Calculated properties

an O vacancy with added 2 H near the interface of amorphous HfO2 on amorphous SiO2 (model 2), 1.0 Å into the amorphous HfO2 from interface 1 / TASK (remark: one site in one model; the passivant doesn't stay bonded at the defect; a nearby site is lower; a lower state of another sort isn't counted; the same calculation in HSE06 missed its lab check) / thermodynamic transition level ε(+4/+2) relative to the valence band maximum of amorphous HfO$_{2}$ 2.40 eV